Calculated properties

With PBEsol+DMFT, we obtain for tetragonal Mn$_{4}$Co$_{2}$SiGe (space group P$\bar{4}$m2, No. 115) a maximum long-time d-shell magnetic moment in the paramagnetic phase of 2.828 μ_B and a largest instantaneous d-electron local moment of 3.139 μ_B.
Calculations on tetragonal LuFeNO (space group P4/mmm, No. 123) with PBEsol+DMFT yield a maximum long-time d-shell magnetic moment in the paramagnetic phase of 3.824 μ_B and a largest instantaneous d-electron local moment of 3.853 μ_B.